ZrSiO4 [I41/amd], vacancy of O next to interstitial H, charge -2, spin 1/2, about C1 symmetry, nucleus: Si with 3 O at 1.70 to 1.72 Å, 2.75 Å from the atom with the most spin; r²SCAN on HSE06 geometries (remark: the isotropic part lacks core polarization); isotropic ²⁹Si hyperfine coupling a 56.8 MHz; axial ²⁹Si hyperfine coupling b (A∥ = a + 2b) -5.28 MHz
4H-SiC [P63mc], vanadium (V, which isn't a vacancy) on Si's site next to a vacancy of C, 4H polytype, charge 0, spin 1/2, on the hexagonal site of C and the hexagonal site of Si, about Cs symmetry, nucleus: Si with 3 C at 1.88 to 1.93 Å, 2.72 Å from the atom with the most spin; PBEsol on HSE06 geometries (remark: the isotropic part lacks core polarization); isotropic ²⁹Si hyperfine coupling a 73.9 MHz; axial ²⁹Si hyperfine coupling b (A∥ = a + 2b) 6.76 MHz
zinc-blende SiGe [#216], tin-hydrogen pair (Sn_Ge–Hᵢ), an ordered alloy, charge 0, spin 1/2, about C3v symmetry, nucleus: Si with 1 H at 1.56 Å, 3 Ge at 2.39 Å and 1 Sn at 2.85 Å, 2.85 Å from the atom with the most spin; HSE06 (remark: this charge is never the stable one; sensitive to the k-mesh; the isotropic part lacks core polarization); isotropic ²⁹Si hyperfine coupling a 2.91 MHz; axial ²⁹Si hyperfine coupling b (A∥ = a + 2b) 1.33 MHz
Si-I, gold-antimony pair (AuSi–SbSi), charge 0, spin 1, about C3v symmetry, nucleus: Si with 3 Si at 2.31 to 2.35 Å and 1 Au at 2.39 Å, 2.39 Å from the atom with the most spin, mean of 3 alike; r²SCAN on HSE06 geometries (remark: the ground state is unsure; the isotropic part lacks core polarization); isotropic ²⁹Si hyperfine coupling a -48.8 MHz; axial ²⁹Si hyperfine coupling b (A∥ = a + 2b) -14.4 MHz